First-principles data

Calculations on F-43m InP(110) on Pmc21 ScAlN2(010) [wurtzite (10-10)] with r²SCAN+rVV10 with HSE06 band edges yield a valence-band offset (InP minus ScAlN₂) of 1.17 eV and a conduction-band offset (InP minus ScAlN₂) of -1.66 eV.
With r²SCAN+rVV10, we obtain for hexagonal Sr (101̄1)/cubic TiPtGe (100) a minimum atom–atom distance between film and substrate of 3.17 Å and an interface dipole of -1.82 eV.